1. CaMn2NbO6 (space group P1): HSE06 ρ_calc 4.724 g cm⁻³, average distance from each atom to its closest neighbor 1.965 Å, unit-cell edge length a 5.196 Å, b-axis length 5.294 Å, c-axis lattice parameter 5.707 Å, average distance from the Ca site to its 6 nearest neighbors 2.369 Å
2. V2MnS4Se2 (space group P3m1): rMS-RPBEl (remark: doubtful: it includes the strain energy of another functional's geometry) E_f -0.61 eV atom⁻¹
3. TlInSn2Bi2 (space group Pc): PBEsol average volume per atom 28.3 Å^3/atom
4. MgHF (space group P4/nmm): GAM average volume per atom 9.9 Å^3/atom
5. NaIn4I5 (space group R-3m): r2SCAN+rVV10 average volume per atom 39.3 Å^3/atom
6. BaRu2Ge2 (space group Fddd), -1.5% (010) biaxial strain: r²SCAN first-shell Ba bond distance (max.) 3.710 Å, εzz (z normal to the (010) plane) 1.262 %
7. GdTe2 (space group P4/nmm), +2% axial strain in the [001] direction: PBEsol avg. transverse strain εT -0.391 %
8. MnP-type VS, -0.8% axial strain in the [100] direction: SCAN+rVV10 electronic density of states near the Fermi level (within about 0.2 eV) 0.853 states/eV per atom